{"compound": "InAlSn2O6", "space_group": "R3", "system": "neutral In vacancy, 40-atom cell, from the pure elements", "method": "PET-OMat-S (machine-learned potential)", "defect formation energy [eV]": 0.36}
{"compound": "CoAl4", "space_group": "I4/m", "system": "(001) surface, 5.7 Å film", "method": "optB88-vdW", "remark": "doubtful", "density of states within about 0.2 eV of the Fermi level [states/eV per atom]": 0.979}
{"compound": "ScBi2AlO6", "space_group": "R3", "system": "neutral Al-on-Bi antisite (site 2 of 2), 30-atom cell, from the pure elements", "method": "GGA-PBE", "remark": "doubtful: it includes the strain energy of another functional's geometry", "defect formation energy [eV]": -2.93}
{"compound": "wolframite-type ScTaO4", "space_group": "P2/c", "system": "(001) surface, 7.7 Å film", "method": "MACE-MPA-0 (machine-learned potential)", "surface energy [J/m2]": 1.29}
{"compound": "GaAlNAs", "space_group": "R3m", "system": "Pb atom occupying a Ga lattice site, 1 in 7", "method": "GGA-PBEsol", "density of states within about 0.4 eV of the Fermi level [states/eV per atom]": 0.229}
{"compound": "hexagonal perovskite caesium magnesium chloride", "system": "neutral Cs self-interstitial, 30-atom cell", "method": "PBE+D3(BJ)", "net spin moment of the cell [μB]": 0.997, "largest spin moment on one atom [μB]": 0.132}
{"compound": "HfSnCl8", "space_group": "P2", "method": "LDA", "remark": "doubtful", "hole mass (harmonic mean over directions) [m_e]": 2.404}
{"compound": "HfSe2", "system": "sheet", "method": "GGA-PBEsol", "mean in-plane Young's modulus of the sheet [N/m]": 71.26}
{"compound": "NiAg2Al5", "space_group": "Pmm2", "method": "EAM (force field)", "remark": "doubtful: it relaxed to a cell whose proportions differ from the given one's by over 8%", "shear modulus (Hill average) [GPa]": 32.94, "Young's modulus (Hill average) [GPa]": 89.44}
{"compound": "MgZnO2 (magnesium zinc oxide)", "space_group": "R-3m", "system": "neutral Zn vacancy, 28-atom cell, from the pure elements", "method": "SevenNet-0 (machine-learned potential)", "defect formation energy [eV]": 4.07}
{"compound": "GaTa4Se8", "space_group": "F-43m", "system": "neutral Se vacancy (4-fold site), 26-atom cell, from the pure elements", "method": "LDA", "remark": "doubtful: it includes the strain energy of another functional's geometry", "defect formation energy [eV]": 3.20}
{"compound": "bcc elemental lithium", "system": "neutral H interstitial, 54-atom cell", "method": "r²SCAN", "largest shift of a host atom [Å]": 0.342}
{"compound": "calcium boride", "space_group": "Pm-3m", "system": "(110) slab, 8.8 Å film", "method": "GGA-PBEsol", "surface energy [J/m2]": 3.11}
{"compound": "hexagonal NiSe", "space_group": "P63/mmc", "system": "Fe substituting for Ni, 1 in 16", "method": "LDA", "remark": "doubtful", "lattice constant a [Å]": 3.615, "lattice constant c [Å]": 5.043, "mean distance from the doped site to its 8 nearest neighbours [Å]": 2.435, "change in volume per atom [%]": -0.322}
{"compound": "HfWS2Se2", "space_group": "P3m1", "method": "optB88-vdW", "density of states within about 0.4 eV of the Fermi level [states/eV per atom]": 0.192}
{"compound": "Sc2GaAl3N6 (scandium gallium aluminum nitride)", "space_group": "C2/m", "method": "GGA-PBE", "mean electronic relative permittivity": 7.573}
{"compound": "Zr2Co2In intermetallic", "space_group": "P4/mbm", "system": "(100) slab, 10.6 Å film", "method": "PET-OMat-S (machine-learned potential)", "surface energy [J/m2]": 1.55}
{"compound": "RuNiGaAl intermetallic", "space_group": "P4mm", "method": "GGA-PBE", "density of states within about 0.2 eV of the Fermi level [states/eV per atom]": 0.346, "mean Fermi velocity [10⁵ m/s]": 5.319}
{"compound": "Si3GeO8", "space_group": "C2", "system": "neutral O vacancy (site 2 of 4), 24-atom cell", "method": "HSE06@PBE", "calculated widest gap near the Fermi level [eV]": 5.911, "calculated gap between filled and empty levels [eV]": 5.911}
{"compound": "Mg2H2O3", "space_group": "P-3m1", "system": "ultrathin sheet, 3 layers", "method": "PBE+D3(BJ)", "height between the outermost atoms [Å]": 20.99, "mean spacing of the layers [Å]": 7.261}
{"compound": "Zr2Ti2CrN5", "space_group": "Immm", "system": "(010) surface, 8.7 Å film", "method": "r²SCAN", "remark": "doubtful: it includes the strain energy of another functional's geometry", "surface energy [J/m2]": 1.33}
{"compound": "chalcopyrite MgSiN2", "space_group": "I-42d", "method": "PET-OMAD-S (machine-learned potential)", "energy of formation [eV/atom]": -1.28}
{"compound": "KLi4TaO5 (potassium lithium tantalum oxide)", "space_group": "P-1", "method": "LDA", "energy of formation [eV/atom]": -2.61}
{"compound": "SnGeSe4", "space_group": "P2/m", "system": "ultrathin sheet, 2 layers", "method": "optB86b-vdW", "remark": "doubtful", "density of states within about 0.2 eV of the Fermi level [states/eV per atom]": 0.118}
{"compound": "SrRuO3", "space_group": "Pnma", "system": "(001) surface, 11.1 Å film", "method": "r²SCAN", "density of states within about 0.2 eV of the Fermi level [states/eV per atom]": 0.921}
{"compound": "VMoN2 (vanadium molybdenum nitride)", "space_group": "P-3m1", "method": "r²SCAN", "density of states within about 0.2 eV of the Fermi level [states/eV per atom]": 0.476, "mean Fermi velocity [10⁵ m/s]": 4.920}
{"compound": "Ga5PAs2Sb2", "space_group": "R3m", "system": "(11-20) slab, 8.2 Å film", "method": "GGA-PBEsol", "surface energy [J/m2]": 0.55}
{"compound": "Al2Si2O7", "system": "(001) film, about 9 Å thick (on the ordered crystal's own axes), with In for the outermost Al", "method": "GGA-PBEsol", "electron affinity [eV]": 2.93}
{"compound": "Ge5Si", "space_group": "Imm2", "system": "(010) slab, 18.2 Å film, hydrogen-capped", "method": "r²SCAN", "distance between the film's outermost nuclei other than H [Å]": 15.86, "shortest distance between two atoms other than H [Å]": 2.389}
{"compound": "cadmium monosulfide", "system": "(110) thin film, about 10 Å thick, with Te for the outermost S", "method": "HSE06@PBE", "calculated smallest direct gap [eV]": 1.632}
{"compound": "V2CoNiSi2 (vanadium cobalt nickel silicide)", "space_group": "P-4m2", "method": "GGA-PBE", "lattice constant a [Å]": 3.851, "lattice constant c [Å]": 5.451, "density [g/cm³]": 5.663, "mean distance to the nearest neighbour [Å]": 2.341, "mean distance from Si to its 4 nearest neighbours [Å]": 2.359}
{"compound": "BaCd2CTe", "space_group": "P3m1", "system": "(11-20) slab, 8.8 Å film", "method": "GGA-PBE", "calculated band gap [eV]": 0.67}